DFT results

compound, case, theory, substitution energy E_sub [eV]
chalcopyrite copper indium sulfide, "point defect Cr_In, on 1 of 8 sublattice sites", r2SCAN, 0.33